DFT results

* tetragonal Ni1 Pd1 Te1 [P4/nmm, no. 129]: r2SCAN cell volume per atom 16.9 Å^3/atom